| Crystal | Symmetry | Functional | V/N [A^3/atom] |
|---|---|---|---|
| Ga2WN4 | Cc | r2SCAN meta-GGA | 13.9 |
| monoclinic Y2NiS5 | P2_1/m, #11 | r2SCAN+rVV10 | 19.2 |